detailed balance with unit sticking on rev-vdW-DF2 predicts that CH3NC(CH3)NCH2 on the Al/Ru-terminated (110) surface of RuAl (remark: this method missed its lab check on binding energies) has a log10 k_des (s⁻¹) at 200 °C of -14.0, a log10 k_des (s⁻¹) at 300 °C of -8.2 and a log10 k_des (s⁻¹) at 400 °C of -4.2. detailed balance with unit sticking on r2SCAN+rVV10//rev-vdW-DF2 gives adsorbed N2 on Al-terminated NiAl(100) (remark: the same calculation in rev-vdW-DF2 missed its lab check on binding energies) a log10 k_des (s⁻¹) at 200 °C of 5.3, a log10 k_des (s⁻¹) at 300 °C of 7.3 and a log10 k_des (s⁻¹) at 400 °C of 8.6. detailed balance with unit sticking on optB88-vdW//rev-vdW-DF2 gives Al(C2H5)I2* on Al-terminated D0₂₃ (tI16) ZrAl3(110) (remark: the same calculation in rev-vdW-DF2 missed its lab check on binding energies; some starts fell apart, so it may be short-lived) a log10 k_des (s⁻¹) at 200 °C of -4.6, a log10 k_des (s⁻¹) at 300 °C of -0.7 and a log10 k_des (s⁻¹) at 400 °C of 2.0. detailed balance with unit sticking on rev-vdW-DF2 gives Rh(C5HF6O2)(CO)2 adsorbed on Rh(100) (hfac: hexafluoroacetylacetonate) (remark: this method missed its lab check on binding energies) a log10 k_des (s⁻¹) at 200 °C of -26.0, a log10 k_des (s⁻¹) at 300 °C of -18.0 and a log10 k_des (s⁻¹) at 400 °C of -12.5.